DFT results

| compound | space group | system | theory | result |
|---|---|---|---|---|
| HfSnS₄ | - | 2D slab | PBE | ionization potential 6.60 eV |
| HfWO₅ | Pmma, no. 51 | at 2.5 GPa | PBEsol | longest distance from Hf to its first shell of neighbours 2.451 Å; change in volume -1.178 % |
| HfMoO₅ | Pmn2₁, no. 31 | +2.4% uniaxial strain along [010], other dimensions held | SevenNet-l3i5+D3(BJ) (machine-learned potential) | energy relative to the unstrained cell 6.677 meV/atom; uniaxial stress, positive in tension 5.965 GPa |
| KGaF₄ | I-4m2, no. 119 | - | PET-MAD-S 1.6 (machine-learned potential) | bulk modulus 28 GPa |
| Nb₄AsP₃ | Cm, no. 8 | +3% biaxial strain in the (001) plane, other dimensions held | LDA | mean in-plane stress, positive in tension 11.80 GPa |
| MgSnN2 | P3m1 | - | PET-OMAD-S (machine-learned potential) | volume 14.0 Å³/atom |
| Li₂TbMn₆Cu₃ | Ama2, no. 40 | - | PBE | lattice constant a 16.89 Å; lattice constant b 8.818 Å; lattice constant c 4.887 Å |
| PbFI | P4/nmm | - | r2SCAN | calculated band gap 2.39 eV |